Simulation summary

HSE predicts that the (010) surface of C24H24Cl6Cu2N4O8 (P-1) (ending in 2 N (out of N2Cl) over half a plane of H, C2H (out of C3OH), H, C, C, H (out of HCl), C, C (out of CH), 2 H (out of CH2), CH, C (out of CH), CH (out of CH2) and CH, from the bulk band edges) has an electron affinity of 3.1 eV.

r²SCAN gives the InNb$_5$Ta$_4$(100) surface (P4/mmm, No. 123) (terminated by 5 Nb over Ta$_4$In) a work function of 3.8 eV.

r2SCAN+rVV10 predicts that C$_4$H$_6$O$_6$Zn (P2$_1$/c, No. 14) has an exfoliation energy of 39.6 meV/Å², an exfoliation energy of 68 meV/atom, an exfoliation energy without relaxing the layer of 54.3 meV/Å², a layer ionisation energy of 6.38 eV and a layer electron affinity of 3.03 eV.

r2SCAN with HSE06 band edges gives Fe on Sn's site in Cu2BeSnS4 (I-42m) (in the growth that favours it most) (remark: further charges may be stable) a formation energy with Fermi level at valence band top (charge -1) of 1.18 eV and a formation energy with Fermi level at valence band top (charge -2) of 2.82 eV.

DD-RSH-CAM predicts that H in an interstitial position in S$_3$SnZr (Pnma, No. 62) has a transition level above valence band (+1/-1) of 1.39 eV and a transition level below conduction band (+1/-1) of 0.25 eV.

r²SCAN predicts that the Ir$_2$O$_6$Sr(10-11) surface (P-31m, No. 162) (terminated by 2 O over Ir, from the bulk band edges) has an electron affinity of 5.0 eV.

r²SCAN predicts that a neutral O vacancy in tetragonal BaTiO3 (P4mm) (site 1b at 0.5 0.5 0.04, O-rich) has a unrelaxed formation energy of 6.46 eV and a change of net moment of 0.0 μB.

r2SCAN+rVV10 with HSE06 band edges gives substitutional Sb on the In site in indium monoarsenide (remark: further charges may be stable) a transition level above valence band (+2/+1) of 0.42 eV and a transition level below conduction band (+2/+1) of 0.01 eV.